Computed values

AuBe5-type Ni5Zr
functional: MS2
spin magnetic moment μ_S on the zirconium atom: 0.11 μ_B
spin magnetic moment μ_S on the nickel atom: 0.88 μ_B

Zr3Al (Pm-3m)
functional: B3LYP
spin magnetic moment μ_S on the zirconium atom: 0.00 μ_B